compound	space group	case	method	remark	quadrupole coupling eQVzz/h of ⁶⁹Ga [MHz]	net spin on the atom (in its Voronoi cell) [electrons]
wurtzite GaN	P63mc	Ga on N's site, charge +3, spin 1/2, about Cs symmetry, nucleus: Ga with 3 N at 1.88 to 1.93 Å and 1 Ga at 2.38 Å, 2.38 Å from the atom with the most spin	PBEsol on HSE06 geometries	this charge is never the stable one	50.9	0.101
β-gallium oxide	C2/m	O self-interstitial, charge -1, spin 1/2, about Ci symmetry, nucleus: Ga with 6 O at 1.87 to 2.11 Å, 3.43 Å from the atom with the most spin, mean of 2 alike	r2SCAN on HSE06 geometries	this charge is never the stable one	-20.2	-0.001
monoclinic IGZO (InGaZnO₄)	P2/m	pair made of a missing Zn atom and a missing Zn atom, Ga and Zn ordered in rows, charge -1, spin 1/2, about C1 symmetry, nucleus: Ga with 5 O at 1.88 to 2.06 Å, 2.89 Å from the atom with the most spin	r2SCAN on HSE06 geometries	-	24.0	-0.002